DFT results

Within r2SCAN meta-GGA, N2Sr (1 0 1) in I4/mmm, No. 139 (top layer N, then N and, on the other side, top layer Sr, then N) is found to have a mean surface excess energy per unit area of 1.04 J m-2 and a mean tensile surface stress τ (in-plane average) of -0.5 N/m.